{"compound": "In-Zn-O in the amorphous phase (In:Zn at. ratio 1:2)", "system": "O atom (bonded to 4 Zn; 3.27 Å from the defect) at interstitial H (charge -1; as a hydroxyl; nearest metals Zn at 2.4 Å, In at 2.5 Å, Zn at 2.6 Å, In at 2.7 Å and Zn at 2.7 Å)", "method": "LAK on r2SCAN geometries", "remark": "such values missed their lab check; a learned potential made the glass; it may ionize in a larger cell; metals trap two of the electrons, and in HSE06 such forms are almost never as stable as charge +1; the sign means little, as η is near 1", "¹⁷O C_Q [MHz]": -2.31}
{"compound": "homogeneous gas reaction in which CuI oxidatively adds CH₃CH₂I to afford Cu(C₂H₅)I₂", "method": "PW6B95-D3(BJ)//ωB97X-D3(BJ)", "remark": "the same calculation in ωB97M-V missed its lab check on transition metals' reaction enthalpies; a species has a lower, rearranged form; the path may end in a higher isomer of the product; a species is a high-lying triplet, not what would really form", "reaction enthalpy ΔHr (298 K) [kJ/mol]": 39.5}
{"compound": "Ru solute at the Rh(111)∥BLG coincidence-lattice interface", "system": "one solute per 0.81 nm² of interface, 13:16 surface-cell match, rotation angle 13.9°, graphene under -1.6% and -1.6% in-plane strain", "method": "r2SCAN+rVV10", "remark": "not checked against measurements; an idealized interface, with no sites tried inside the graphene", "lowest segregation energy, referenced to a substitutional site in bulk Rh (negative values favour segregation) [eV]": -0.12}
{"compound": "Si–Si bond cleavage in the SiGe cluster model SiF₃-Si(SiH₃)(GeH₃)₂ by OH⁻ in aqueous solution", "system": "3 additional explicit water molecules, 1 M etchant, associative mechanism", "method": "LC-ωPBE-D3(BJ)/SMD//B3LYP-D4", "remark": "this method missed its lab check", "Gibbs energy change from the separated reactants to the first intermediate (adduct) at 25 °C [kJ/mol]": -68.2, "Gibbs free energy of TS2 (Si–Si bond cleavage) relative to the separated reactants at 25 °C [kJ/mol]": -5.6, "ΔG of the second intermediate vs. separated reactants (bond broken, new group bound to the center, 25 °C) [kJ/mol]": -12.0, "Gibbs free energy of intermediate 3 (bond cleaved, new group on the central atom) relative to the separated reactants at 25 °C [kJ/mol]": -2.7, "ΔG‡ of TS4 (H transfer) measured from the separated reactants at 25 °C [kJ/mol]": -5.9, "Gibbs free energy of the product complex relative to the separated reactants at 25 °C [kJ/mol]": -150.2}
{"compound": "hydroxylated monoclinic ZrO2(-111), with 4.5 bridging OH per nm²", "system": "surface Zr atom (bonded to 6 O, and to F of the adsorbate; 1.6 Å below the adsorbate-free surface's top heavy atom) beside intact adsorbed SF6, coverage 0.75 per nm²", "method": "HSE06 ΔSCF on r2SCAN+rVV10 geometries", "remark": "its lab check passed, but had no case like this; less sure for a transition metal in a compound", "ΔEB(Zr 3d5/2) relative to the substrate line [eV]": -0.21}
{"compound": "alpha-GaN", "system": "Va_{N}–P_{N} center, charge 0, Cs symmetry, local vibrational mode: the highest of 3, mainly a stretch of Ga-P, in a phonon gap", "method": "PBEsol at r2SCAN's lattice", "remark": "its lab check passed, but had no case like this", "harmonic frequency [cm-1]": 453}
{"compound": "4H-CSi", "space_group": "P6₃mc", "system": "Be_{Si}–Al_{Si} center, 4H polytype, charge -1, spin 1, on the hexagonal site of Si and the hexagonal site of Si, about C1 symmetry, nucleus: C with 3 Si at 1.85 to 1.87 Å and 1 Al at 2.01 Å, 5.46 Å from the atom with the most spin", "method": "r2SCAN on HSE06 geometries", "remark": "the ground state is unsure", "spin density integrated over the atom's Voronoi cell [electrons]": 0.111}
{"compound": "gaseous ICl2", "system": "name: iodine dichloride", "method": "binary-encounter-Bethe (BEB) theory on Hartree-Fock orbitals with an ωB97M-V threshold", "remark": "not checked against measurements; its ionization threshold is unsure", "total EI cross section (12 eV) [Å²]": 0.316}
{"compound": "NiSi₂(111)/TiN(111) coincidence interface with Si and Ti terminations respectively, Mn on a Si site", "system": "area per solute 0.88 nm², supercell with 7:12 surface cells, rotation angle 10.9°, in-plane strains in TiN of -2.8% and -2.8%", "method": "r2SCAN", "remark": "this method missed its lab check; an idealized interface, with no sites tried inside the TiN; the conductor would break within itself first", "free-surface minus interface segregation energy per solute atom (Rice-Wang, negative = embrittling), with the solute on the NiSi₂ fracture surface [eV]": 0.37, "solute effect on work of separation, ΔW_sep per unit area, solute on the NiSi₂ cleavage surface [J/m^2]": 0.07}
{"compound": "α-cristobalite SiO2(101) with 4.9 single silanols per nm²", "system": "reaction O-Ni(iPr-amd)* + H2 → O-NiH* + HiPr-amd (co-reactant's ligand exchange; following O-H* + Ni(iPr-amd)2 → O-Ni(iPr-amd)* + HiPr-amd; the grafted Ni is bonded to one O and one OH of the surface; iPr-amd = N,N'-diisopropylacetamidinato), 1.63 nm² cell", "method": "r2SCAN+rVV10", "remark": "the reference surface isn't in its lowest form; the reference surface relaxed to a lower form; the saddle may be that of another motion", "zero-point vibrational contribution to the energy of the activated complex, relative to the separated reactants [eV]": 0.14}
{"compound": "amorphous In-Ga-Zn-O (In:Ga:Zn = 1:4:1)", "system": "O vacancy (charge +2)", "method": "r2SCAN", "remark": "not checked against measurements; a learned potential made the glass; with the core hole its sign may differ; most sites include a lasting rearrangement of the glass", "site-to-site 1σ variation in the initial-state O 1s CLS for 34 sites, each an average over O within 4 Å of the defect, relative to the same atoms without the defect [eV]": 0.14}
{"compound": "GeO₂(110) (rutile) with a fluorinated surface of 5.6 terminal and 5.6 bridging F per square nanometre", "system": "etch step *GeF2 + *O + HF(g) + HF(g) → *GeF2-F + *O-H + HF(g) (HF splitting its H-F bond over GeF2 and O, with a second HF as the proton's relay), initial-state d(Ge–O) = 1.84, 1.84, 1.86, 1.86 Å, d(Ge–F) = 1.92, 1.92 Å, 1.07 nm² surface cell", "method": "RPBE//r2SCAN+rVV10", "remark": "not checked against measurements; sensitive to the slab's thickness", "reaction barrier measured from the adsorbed initial state [eV]": 2.61, "transition-state energy relative to the separated reactants [eV]": 2.35}
{"compound": "Si–H bond-breaking reaction of the model silicon cluster SiH(SiH₃)₂-H with water in the aqueous phase", "system": "microsolvated by 6 additional waters, in pure water, associative channel", "method": "ωB97M-V/SMD//B3LYP-D4", "remark": "this method missed its lab check", "gas-phase electronic energy term in the Gibbs free energy barrier ΔG‡ at 25 °C [kJ/mol]": 93.5, "continuum solvation correction ΔΔG_solv to the free-energy barrier at 25 °C [kJ/mol]": -12.9, "ZPE correction to the activation free energy at 25 °C [kJ/mol]": -11.1, "finite-temperature enthalpy correction to the Gibbs free energy barrier (without ZPVE) at 25 °C [kJ/mol]": -2.1, "entropic contribution (−TΔS‡) to the Gibbs free energy of activation at 25 °C [kJ/mol]": 48.4}
{"compound": "monoclinic HfO₂", "system": "La_{Hf}–C_{O} center, charge 0, spin 1/2, on the O site with 4 Hf at a mean 2.20 Å, about C1 symmetry, nucleus: O with 4 Hf at 2.12 to 2.35 Å, 2.6 Å from the atom with the most spin", "method": "HSE06", "integrated p spin density inside the atomic PAW sphere [electrons]": 0.020}
{"compound": "Cu", "space_group": "Fm3̄m", "system": "ordered alloy with P substituting for 1 of 16 Cu atoms, neutral Im-3m Cu₁₅P cell, [110] uniaxial tensile loading, all other stresses relaxed to zero", "method": "r2SCAN", "remark": "not checked against measurements; earlier instabilities weren't tested", "theoretical tensile strength, taken at the first true-stress peak [GPa]": 4.56, "engineering tensile strain at peak stress [%]": 7.5, "relative change in ideal tensile strength (ITS) compared with the undoped material [%]": -16.1}
{"compound": "β-ZrF4(-111)", "system": "ligand transfer F* + Zn(C2H5)2 → C2H5* + ZnF(C2H5), which hands C2H5 to a top Zr atom (originally bonded to 6 F), 1.80 nm² cell", "method": "r2SCAN+rVV10", "interatomic C-Zr distance in the activated complex (bond made by the reaction) [Å]": 2.37, "interatomic Zn-F distance in the activated complex (bond made by the reaction) [Å]": 2.26, "Zn-C separation at the saddle point (bond broken in the reaction) [Å]": 2.15, "lower bound on the imaginary frequency of the transition state [cm-1]": 19}
{"compound": "Re_6 cluster supported on a MoTe₂ monolayer", "method": "r2SCAN+rVV10", "remark": "this method missed its lab check; reactions weren't searched for, so a lower one may exist", "energy of a surface-bond-breaking form relative to the ground-state intact form [eV]": -11.04}
{"compound": "SiICH₃(ads) → CH₃(ads) + SiI(ads) on Mo₅Si₃(110) with Si termination", "method": "optB88-vdW//rev-vdW-DF2", "remark": "not checked against measurements", "reaction energy for separately adsorbed reactants and products [eV]": 0.33}
{"compound": "gas-phase SiH₂Cl₂ addition to Ta((CH₃)₃CN)(N(CH₃)₂)3 forming Ta(SiH₂ClNC(CH₃)₃)(N(CH₃)₂)3Cl", "method": "transition-state theory with Eckart tunneling on ωB97M-V//ωB97X-D3(BJ)", "remark": "not checked against measurements; overstated, as the saddle lies below the reactants; may be far slower at low pressure", "log₁₀ reaction probability per collision (100 °C, high-pressure limit)": -7.1, "log₁₀ reaction probability per collision (200 °C, high-pressure limit)": -7.1, "log₁₀ reaction probability per collision (300 °C, high-pressure limit)": -7.1, "log₁₀ reaction probability per collision (400 °C, high-pressure limit)": -7.0}
{"compound": "amorphous In-Ga-Zn oxide (In:Ga:Zn = 1:3:2)", "system": "O atom (bonded to 1 In, 1 Ga and 1 Zn; 2.91 Å from the defect) at an O vacancy with one H 3.6 Å away (charge -1; as H on metal; the missing O was bonded to 1 Ga and 3 Zn; the metals nearest to the vacant site are Zn at 1.2 Å, Ga at 1.6 Å, Zn at 2.4 Å, Ga at 3.0 Å and Ga at 3.5 Å)", "method": "r2SCAN", "remark": "not checked against measurements; a learned potential made the glass; metals trap two of the electrons, and in HSE06 such forms are almost never as stable as charge +1; without the cell's charged background, about 0.2 eV higher per unit of positive charge; with the core hole its sign may differ", "initial-state O 1s core-level shift (CLS) from the mean O binding energy in the defect-free film [eV]": -0.20, "O 1s binding energy shift without final-state effects, relative to the same atom in the absence of the defect [eV]": 0.04}
{"compound": "rutile O₂Sn", "system": "Ga_{Sn}–Ga_{Sn} center, charge -1, spin 1/2, about Cs symmetry, nucleus: O with 2 Ga at 2.17 Å and 1 Sn at 2.18 Å, with the most spin", "method": "HSE06", "integrated p spin density inside the atomic PAW sphere [electrons]": 0.732}
{"compound": "bare RuAl(110)", "system": "ordered monolayer of the phosphonic acid C6H6F9O3P (R-PO(OH)2 → RPO3H* + ½ H2, R = 1H,1H,2H,2H-perfluorohexyl), 2.66 molecules per nm², 1 per cell", "method": "rev-vdW-DF2", "remark": "this kind of calculation missed its lab check; r2SCAN+rVV10's magnetism here may be an artefact; such changes were mostly too negative", "Φ_coated − Φ_uncoated [eV]": -0.04}
{"compound": "gas-phase dissociative ionization e⁻ + Si(OH)(OMe)3 → Si(OMe)3 + OH⁺ + 2 e⁻", "method": "CCSD(T)//ωB97X-D3(BJ)", "remark": "not checked against measurements", "thermochemical threshold at 0 K [eV]": 18.87}
{"compound": "amorphous phase of Y₂O₃", "system": "one He atom", "method": "transition-state theory on rev-vdW-DF2 on r2SCAN+rVV10 geometries", "remark": "not checked against measurements; a learned potential made the glass; uncertain by an order of magnitude or more; a real film may be far more permeable; in some cells counted from a lower form of the glass", "log10 of the permeability coefficient in mol/(m·s·Pa) at infinite dilution and 25 °C, median over 5 simulation cells": -39.4, "log10 of the permeability coefficient in mol/(m·s·Pa) at infinite dilution and 200 °C, median over 5 simulation cells": -29.9, "log10 of the permeability coefficient in mol/(m·s·Pa) at infinite dilution and 400 °C, median over 5 simulation cells": -25.0}
{"compound": "the reaction Co(CO)3(NO)* → Co(CO)3* + NO* on Si-terminated CoSi2(111) precovered with 3.6 CO per nm²", "system": "1.12 nm² cell", "method": "r2SCAN+rVV10//rev-vdW-DF2", "remark": "the same calculation in rev-vdW-DF2 missed its lab check on clean surfaces' barriers; the path may rise further; only an estimate, as no saddle converged", "forward activation barrier from the adsorbed reactant [eV]": 1.26}
{"compound": "a free-standing (110) film of 6 cation layers cut from rutile (P42/mnm) TiO2", "system": "2×1 cell, bare, doped with 1 Zr for Ti per 38 Å² cell, dopants in the second cation layer", "method": "r2SCAN+rVV10", "remark": "not checked against measurements; the k-mesh can miss a band edge", "IP (surface near the dopants) [eV]": 7.85, "ionization energy at the surface far from the dopants [eV]": 7.63, "dopant-side electron affinity [eV]": 5.48, "EEA at the face opposite the dopant side [eV]": 5.26, "calculated Eg (counting any surface states) [eV]": 2.36}
{"compound": "W(110)/wz-Al₀.₆₇Sc₀.₃₃N(0001)/W(110) heterostructure under short-circuit conditions", "system": "10 cation planes thick, ordered alloy with zigzag chains of the rarer cation, bcc W strained to fit the film, abrupt single-domain model, planes counted from the interface that the polarization points away from", "method": "r2SCAN+rVV10", "remark": "not checked against measurements", "DOS(EF) of cation plane 1 [per eV per cation]": 0.048, "DOS(EF) of cation plane 2 [per eV per cation]": 0.0048, "DOS(EF) of cation plane 3 [per eV per cation]": 0.00067, "DOS(EF) of cation plane 4 [per eV per cation]": 8.6e-05, "DOS(EF) of cation plane 5 [per eV per cation]": 1.7e-05, "DOS(EF) of cation plane 6 [per eV per cation]": 2.6e-05}
{"compound": "amorphous In-Ga oxide (In:Ga = 1:2)", "system": "Ga atom (bonded to 4 O and 1 H; to 4 O without the defect; 1.89 Å from the defect) at interstitial H (charge -1; as H on metal; nearest metals In at 1.8 Å, Ga at 1.9 Å, Ga at 2.6 Å, In at 2.7 Å and Ga at 3.2 Å)", "method": "r2SCAN", "remark": "not checked against measurements; a learned potential made the glass; usually not the lowest form at this charge; without the cell's charged background, about 0.2 eV higher per unit of positive charge; with the core hole its sign may differ", "initial-state Ga 1s core-level shift (CLS) from the mean Ga binding energy in the defect-free film [eV]": 0.07, "Ga 1s binding energy shift without final-state effects, relative to the same atom in the absence of the defect [eV]": -0.07}
{"compound": "GaSb-I", "system": "Va_{Sb}–Si_{Sb} center, lowest formation energy configuration for each q", "method": "DD-r2SCAN", "remark": "not checked against measurements", "algebraically smallest eigenvalue of Pij, the elastic dipole tensor, in the 0 charge state (positive if the crystal expands) [eV]": -17.6, "intermediate principal elastic dipole component, charge 0 (sign convention: positive = expansive) [eV]": -6.8, "elastic dipole tensor, max. principal value (q = 0, > 0 for expansion) [eV]": -5.3}
{"compound": "the gas-phase dissociative electron attachment e⁻ + Cr(CO)4(SMe2) → Cr(CO)3(SMe2)⁻ + CO", "method": "B2GP-PLYP-D3(BJ)//ωB97X-D3(BJ)", "remark": "not checked against measurements; the double hybrid and the other functionals disagree; spin-contaminated", "thermochemical threshold at 0 K [eV]": 1.76}
{"compound": "single Pd adatom at a close-packed step on the Nb(110) surface", "method": "r2SCAN+rVV10", "remark": "the program warned about an electronic state; the slab's magnetism may be an artefact", "energy at the lower step edge relative to the terrace [eV]": -0.476}
{"compound": "bilayer of GaSe-type GaInS2 (S-In-Ga-S from the bottom) on GaSe-type GaInS2 (S-Ga-In-S from the bottom) sliding from AbbA BccB to AbbA CaaC stacking", "system": "site order: bottom to top, uppercase = anion", "method": "rev-vdW-DF2", "remark": "the same calculation in r2SCAN+rVV10 missed its lab check", "Frenkel–Kontorova width of a shear-type domain wall [nm]": 3.86}